Calculated properties

[PBEsol] orthorhombic ordered Mg0.5Hg0.5Te (Pmn21), In substituting for Hg (In_Hg), 1 in 8: substitution energy = 0.35 eV
[PBEsol] tetragonal SrCa2Ga2 (I4/mmm): bulk modulus = 31 GPa
[HSE06] monoclinic La6PtSe5 (C2/m), Zr substituting for La (Zr_La) (site 1 of 2), 1 in 18: substitution energy = 2.07 eV
[PBEsol] ScAgSe2 (P212121), (001) surface, 6.5 Å film: electron affinity = 4.44 eV
[r2SCAN] Ti4Ru5Al (P4/mmm), (101) surface, 11.9 Å film: work function = 3.54 eV
[HSE06] orthorhombic InGaNAs (Pmc21), Si substituting for N (Si_N), 1 in 8: calculated gap between filled and empty levels = 0.109 eV, net spin moment of the cell = 1 μB, largest spin moment on one atom = 0.195 μB
[AM05] hexagonal Ca3Mg2Au3 (P63/mcm), neutral vacant Au site (Va_Au), 32-atom cell, from the pure elements (remark: doubtful: it includes the strain energy of another functional's geometry): formation energy = 1.72 eV
[PET-OMat-S (machine-learned potential)] trigonal Ta3Nb4C3N4 (P3m1): elastic constant C44 = 157.8 GPa, Poisson's ratio (Hill average) = 0.246
[MS-B86bl] tetragonal TiPt2Al (P4/mmm), neutral Al-on-Ti antisite defect (Al_Ti), under -1% of biaxial strain in the (001) plane, 48-atom cell: density of states within about 0.4 eV of the Fermi level = 0.625 states/eV per atom
[r²SCAN+rVV10] MgMn2Pd5 (I4/mmm), neutral Pd vacancy (next to 2 Mg, 4 Mn and 6 Pd), 32-atom cell: density of states within about 0.4 eV of the Fermi level = 0.320 states/eV per atom, net spin moment of the cell = 0.068 μB, largest spin moment on one atom = 4.238 μB
[PET-OMAD-S (machine-learned potential)] orthorhombic ZrTi2WN2 (Amm2): lowest optical phonon at the zone centre (negative if imaginary) = 102.3 cm⁻¹
[PBEsol] InAl2P3 (C2/m) (remark: doubtful): electron effective mass = 0.22 electron masses
[PBEsol] hexagonal CaY3 (11-20) surface (P-6m2), 3.6 Å film (remark: doubtful: the cells may differ in a second way, such as a distortion that only some of them made, so their differences needn't come from the stated change): work function = 2.77 eV
[optB88-vdW] tetragonal SrCuSi3 (I4mm), Ge substituting for Si (Ge_Si) (5-fold site), 1 in 27 (remark: doubtful: it includes the strain energy of another functional's geometry): substitution energy = 0.03 eV
[TASK] tetragonal MoFe4 (I4/mmm) (remark: doubtful): density of states within about 0.2 eV of the Fermi level = 0.775 states/eV per atom, spin polarisation near the Fermi level = -21.92 %, largest spin moment on one atom = 2.834 μB
[PBEsol] VNiGe (P21/m), (100) surface, 10.9 Å film: work function = 4.34 eV
[r2SCAN] orthorhombic ordered InP0.2As0.2Sb0.6 (0 1 0) surface (Imm2), 6.7 Å film: ionization energy = 4.78 eV
[PBEsol] monoclinic Zr2MoN3 (C2/m): bulk modulus = 295 GPa
[HSE06] trigonal Ga3P2As (P3m1), Sn substituting for Ga (Sn_Ga) (site 2 of 6), 1 in 24: calculated gap between filled and empty levels = 0.000 eV
[HSE06] rhombohedral FeIr2Pd (11-20) surface (R-3m), 6.7 Å film: density of states within about 0.2 eV of the Fermi level = 0.611 states/eV per atom, spin polarisation near the Fermi level = 18.27 %, largest spin moment on one atom = 3.595 μB
[PET-OMAD-S (machine-learned potential)] orthorhombic La2NTe (Cccm), neutral interstitial N (N_i), 32-atom cell, from the pure elements: formation energy = -1.56 eV
[r2SCAN] tetragonal RhCoP (1 0 0) surface (P4/nmm), 3.5 Å film: magnetic moment = 0.36 μB per atom
[r2SCAN] monoclinic Pd2Ag5 (0 0 1) surface (C2/c), 7.3 Å film (remark: doubtful): density of states within about 0.2 eV of the Fermi level = 0.271 states/eV per atom
[PBEsol] tetragonal CaIr2Sn2 (P4/nmm) (remark: without LO-TO splitting): highest zone-center phonon = 227 cm⁻¹